Simulation summary

Compound	Symmetry	experiment	Theory	Result
K2NiF4-type FeSr2O4	-	-	r²SCAN+rVV10	mass per unit volume 5.43 g/cm^3; ΔE vs. competing phases -21 meV atom⁻¹; E_coh per atom 5.48 eV per atom; D(EF) 0.11 per eV per atom
Mg3Lu	P3m1, no. 156	-	r2SCAN	mass per unit volume 4.23 g/cm^3; ΔE vs. competing phases 11 meV atom⁻¹; E_coh per atom 2.39 eV per atom; D(EF) 0.59 per eV per atom
rhodonite (Mn4CaSi5O15)	-	-	r²SCAN+U	formation energy from the elements -2.85 eV per atom
CaY2Pt	Pnma	-	PBE	net magnetization 0.00 μ_B/atom
Eu3SiO5	I4/mcm, no. 140	-	PBE	mass per unit volume 7.33 g/cm^3; E_coh per atom 5.75 eV per atom; D(EF) 0.05 per eV per atom
Au5RhLa3	P-62m, no. 189	-	r2SCAN	net magnetization 0.00 μ_B/atom
β1-ThK2F6	-	-	DD-r²SCANH with spin-orbit coupling	DD-r2SCANH minimum direct gap minus fundamental gap 0.12 eV
Pb2TlKS3	Cc, no. 9	-	r²SCAN+rVV10	formation energy from the elements -0.73 eV per atom
TcCeSi2	Cmcm, no. 63	-	PBE	mass per unit volume 6.57 g/cm^3; ΔE vs. competing phases 60 meV atom⁻¹; E_coh per atom 5.74 eV per atom; D(EF) 1.51 per eV per atom
V4Cu3LiO12	R3, no. 146	-	r2SCAN	net magnetization 0.00 μ_B/atom
spinel zinc cobaltite	-	-	r²SCAN+U	mass per unit volume 6.25 g/cm^3; ΔE vs. competing phases -47 meV atom⁻¹
USrRa2O6	I4/m, no. 87	-	TASK	theoretical Eg^dir − Eg (TASK) 0.01 eV
KSbO3 (potassium metaantimonate)	I213, no. 199	-	HSE06	theoretical direct band gap 4.49 eV
CoThAsH2	P-6m2, no. 187	-	r²SCAN+rVV10	formation energy from the elements -0.67 eV per atom
CrY2O6	Ccce, no. 68	-	r2SCAN	mean atomic volume 12.6 Å3/atom
PbS (lead monosulfide)	P213, no. 198	PbS (Fm-3m): cohesive energy = 574.2 kJ/mol (298.15 K, atomisation enthalpy at 298 K); PbS (galena, Fm-3m): density = 7.58 g/cm³ (298 K, approximate)	r²SCAN+rVV10	mass per unit volume 6.65 g/cm^3; ΔE vs. competing phases 252 meV atom⁻¹; E_coh per atom 3.51 eV per atom